MACE-MPA-0 (machine-learned potential) gives SnGeSi2O8 (space group Cmmm) (+0.8% biaxial strain in the (001) plane) an atomic volume of 9.6 Å³/atom.
revPBE gives SnOS (space group No. 198) (remark: doubtful: the gap is so narrow that the bands may be inverted) an average electron effective mass of 0.08 m0.
PBE0@PBE gives InAlO3 (space group No. 167) a theoretical electronic band gap of 4.41 eV.
DFT-PBEsol predicts that Ru2PtNiGe4 (space group No. 6) (-1% strain applied along the [100] axis) has a lattice constant a of 5.675 angstrom, a unit cell dimension b of 3.224 angstrom, a lattice constant c of 12.78 angstrom, a ρ of 10.60 g/cc, an average nearest-neighbor distance of 2.427 angstrom and a minimum distance from Pt to its nearest neighbors of 2.463 angstrom.
PET-MAD-S 1.6 (machine-learned potential) predicts that TaTi3Si4 (space group No. 47) has a ΔEf of -0.45 eV/atom.
DFT-PBE predicts that TiCuAl (space group No. 156) has a ΔEf of -0.07 eV/atom.
r2SCAN+D3(BJ) predicts that Mo4SSe7 (space group Pm) (+2% uniaxial strain along [100]) has a longest Mo bond length in the first coordination shell of 2.553 angstrom and a mean strain normal to the load axis of -0.395 %.
DFT-PBEsol predicts that VCrB7C (space group No. 6) has a minimum distance from C to its nearest neighbors of 1.689 angstrom and a longest C bond length in the first coordination shell of 1.783 angstrom.
vdW-DF-C09 gives MgCdZn2O4 (space group Pm) an atomic volume of 13.4 Å³/atom.
DFT-r2SCAN predicts that ordered SnS0.75Te0.25 (space group No. 166) has a ΔEf of -0.36 eV/atom.
PET-OMat-S (machine-learned potential) predicts that NiFeO3 (space group No. 155) has a C44 of 45.31 GPa, a VRH Poisson's ratio of 0.353, a polycrystalline longitudinal sound velocity of 6.699 km/s, a vt (polycrystal) of 3.190 km/s and a Debye temperature from elastic constants of 493.4 K.
DFT-PBE gives HfSnO4 (space group No. 65) ((001) plane strained biaxially by +2%) an energy relative to the unstrained structure of 9.295 meV per atom and an average in-plane stress (tensile positive) of 5.988 GPa.